Calculated properties

* SrCuGa₂Sn (Imm2, #44): SevenNet-l3i5 (machine-learned potential) energy of formation -0.38 eV/atom
* Sr₂SH₂ (I4/mmm, #139): N12 (remark: without LO-TO splitting) top optical phonon 1003 cm-1
* Nb₃VAu₄ (I4/mmm, #139): PET-OMat-S (machine-learned potential) energy of formation -0.06 eV/atom
* Ta₃Sn₂PbSe₆ (P-62m, #189): MS-PBEl energy of formation -0.57 eV/atom
* ordered ZnSn₀.₅Si₀.₅N₂ (Pm, #6): PBEsol lowest optical phonon at the zone centre (negative if imaginary) 99.42 cm⁻¹
* Cu₄SO₃ (I-42m, #121): PBEsol+DMFT largest lasting moment of a d shell in the paramagnet 0.054 μB, largest instantaneous moment of a d shell 0.592 μB, mass enhancement of the quasiparticles 1.084
* ordered Ga₀.₅Al₁.₅NAs (P3m1, #156): optB88-vdW density of states within about 0.2 eV of the Fermi level 0.083 states/eV per atom
* ordered Sn₀.₂₅Ge₀.₇₅C (Amm2, #38): r2SCAN theoretical band gap 2.17 eV
* Tl₂PtBr₄Cl₂ (I4/mmm, #139): r2SCAN density 6.256 g/cm³, mean distance to the nearest neighbour 2.677 Å, lattice constant a 7.261 Å, lattice constant c 10.01 Å, mean distance from Cl to its nearest neighbour 2.334 Å, mean distance from Br to its nearest neighbour 2.479 Å
* Fr5CuO2Te (P4/mmm), -3% biaxial strain in the (110) plane, other dimensions held: HSE06 theoretical smallest direct gap 1.579 eV
* La₃Te₂S (P-3m1, #164): LDA energy of formation -1.84 eV/atom
* Al3PN2 (P3m1): r2SCAN density 2.917 g/cm³, mean distance to the nearest neighbour 1.965 Å, lattice constant a 3.316 Å, lattice constant c 8.367 Å, mean distance from the N site to its 4 nearest neighbours 1.970 Å
* Ba₃Hf₂ZrO₉ (Cmmm, #65): rVV10 theoretical band gap 3.49 eV
* ScAl2Ga2N5 (R3m): HSE06 density 4.430 g/cm³, mean distance to the nearest neighbour 1.931 Å, lattice constant a 3.189 Å, lattice constant c 39.37 Å, mean distance from the Al site to its 4 nearest neighbours 1.925 Å
* SrNiGeN (P4/nmm): PBEsol+DMFT largest lasting moment of a d shell in the paramagnet 0.000 μB, largest instantaneous moment of a d shell 0.681 μB, mass enhancement of the quasiparticles 1.017
* Rb₂AuBr (R3m, #160): PET-OMat-S (machine-learned potential) volume 44.2 Å³/atom
* Ir2CoNiGe8 (I4/mmm): PET-OMat-S (machine-learned potential) volume 16.6 Å³/atom
* Sn₆As₅P (Cm, #8): rVV10 volume 28.9 Å³/atom
* Cu2CoI4 (I-42m): PBEsol mean electron mass 1.67 m_e
* ordered InSnI₀.₅Br₂.₅ (Cm, #8): PET-MAD-S 1.6 (machine-learned potential) energy of formation -0.86 eV/atom
* Hf₂GaC (R3m, #160): r2SCAN-L (remark: doubtful: it includes the strain energy of another functional's geometry) energy of formation -0.80 eV/atom
* BaSb (P-62m, #189): optB86b-vdW theoretical band gap 0.18 eV
* SnO2 (I-4): MACE-MPA-0 (machine-learned potential) lowest optical phonon at the zone centre (negative if imaginary) 24.61 cm⁻¹
* TiCoSi (P4/nmm, #129), at 5 GPa: LDA density of states within about 0.2 eV of the Fermi level 0.805 states/eV per atom